Calculated properties

Compound & Functional & Remark & Thermodynamic threshold (T = 0 K) [eV] \\
\hline
the gas-phase dissociative electron attachment e⁻ + HfH3Cl → HfH2Cl⁻ + H & B2GP-PLYP-D3(BJ)//ωB97X-D3(BJ) & not checked against measurements & 2.57 \\
gas-phase ion-pair formation e⁻ + Sc(MeCp)2 → Sc(MeCp)⁺ + MeCp⁻ + e⁻ & r2SCAN-D4//ωB97X-D3(BJ) & not checked against measurements & 8.15 \\
gas-phase DI channel e⁻ + RuI2 → 2e⁻ + RuI⁺ + I & r2SCAN-D4//ωB97X-D3(BJ) & not checked against measurements; includes a large, rough spin-orbit shift & 10.65 \\
the gas-phase dissociative ionization e⁻ + CoCp(CO) → CoCp + CO⁺ + 2 e⁻ & r2SCAN-D4//ωB97X-D3(BJ) & not checked against measurements & 16.43 \\
F⁻ production by DEA to gas-phase CHFI2 with CHI2 as the neutral fragment & r2SCAN-D4//ωB97X-D3(BJ) & not checked against measurements & 1.03 \\
the gas-phase ion-pair formation e⁻ + Zn(OH) → Zn⁺ + OH⁻ + e⁻ & PBE0-D3(BJ)//ωB97X-D3(BJ) & not checked against measurements & 9.49 \\
the gas-phase dissociative ionization e⁻ + SO2F2 → SO2F⁺ + F + 2 e⁻ & B2GP-PLYP-D3(BJ)//ωB97X-D3(BJ) & not checked against measurements & 15.01 \\
gas-phase dissociative electron attachment e⁻ + SiF(NMe2) → Si(NMe2) + F⁻ & B2GP-PLYP-D3(BJ)//ωB97X-D3(BJ) & not checked against measurements & 2.92 \\